Calculated properties

Pb2SSe [P4/mmm], -2.4% biaxial strain in the (001) plane / PET-MAD-S 1.6 (machine-learned potential) / energy relative to the unstrained cell 14.95 meV/atom / mean in-plane stress, positive in tension -3.784 GPa
trigonal ordered Sn0.25Ge0.75 [P3m1, trigonal] / GGA-PBEsol / formation energy 0.06 eV per atom